DFT results

| compound | symmetry | theory | remark | atomic volume [Å³/atom] |
|---|---|---|---|---|
| Ca₂Cu₂SiGe | P6̄m2 | HSE | doubtful: it relaxed to a cell whose proportions differ from the given one's by over 8% | 20.9 |